First-principles data

When a two-dimensional crystal of VAsO5 (vanadium(V) oxide arsenate) in P-1 (layer number N = 1) is calculated with PBE+D3(BJ), the average nearest-neighbor distance is 1.678 angstrom, the height difference Δz between the highest and lowest atoms is 4.425 angstrom, the lattice parameter a is 6.041 angstrom and the b-axis lattice constant is 6.323 angstrom.

When a (110) slab of Ni3Pt in C2/m (thickness t = 8.8 Å) is calculated with DFT-PBE, the average nearest-neighbor distance is 2.467 angstrom, the film thickness measured between the outermost atomic centers is 7.492 angstrom and the shortest interatomic distance d_min is 2.417 angstrom.